Compound  Symmetry  Method  Volume [Å³ per atom]
Na2CaO2  P-3m1  PBEsol  14